Calculated properties

Cu2ZnCl6 in C2/m, #12; PBE+D3(BJ); ⟨dNN⟩ (Cu site, 6-fold coordination) 2.443 Å
CsLiMoS4 in F-43m, #216; DFT (r2SCAN); a 10.41 Å; mass per unit volume 2.140 g/cm3; nearest-neighbor distance averaged over all atoms 2.507 Å
Sr3Hf2NbO9 in P4/mmm, #123; DFT (r2SCAN); average DOS within approximately ±0.4 eV of the Fermi level 0.156 states/eV per atom
Sr5SnO6, ultrathin sheet; SevenNet-l3i5 (machine-learned potential); average in-plane Young's modulus of the sheet 25.11 N/m
TiW in R-3m; DFT-PBE; atomic volume 17 Å³/atom
WSSe, sheet, -1.2% biaxial strain in its plane; Stillinger-Weber (force field); wavenumber of the lowest-lying optical phonon at the Brillouin zone centre (negative if imaginary) 201.7 1/cm
Ti2Cl3Br3, ultrathin sheet; DFT-PBEsol; magnetic moment per atom 0.2 μ_B/atom
ScAlN2 in P3m1; DFT-PBEsol; mass per unit volume 3.382 g/cm3; nearest-neighbor distance averaged over all atoms 1.948 Å; a 3.312 Å; lattice parameter c 15.50 Å; ⟨dNN⟩ (Sc site, 4-fold coordination) 2.050 Å